DFT results

Compound  Case  Functional  Remark  Transition level above valence band of 4H-SiC (-1/-2) [eV]  Transition level below conduction band of 4H-SiC (-1/-2) [eV]  Transition level above valence band of amorphous SiO2 (-1/-2) [eV]  Transition level below conduction band of amorphous SiO2 (-1/-2) [eV]
interstitial C near the SiO2 interfaces with the +c and −c polar faces of 4H-SiC (interface model 3)  3.6 Å into the 4H-SiC from interface 2, the C face, (000-1), of 4H-SiC against SiO2, bonded to 1 C + 3 Si at charge +2, bonded to 1 C + 3 Si at charge -2  HSE06  one site in one model; includes a wider rearrangement of the stack; not converged with the cell's size; its depth differs with its charge; this method missed its lab check  2.48  0.66  5.17  2.31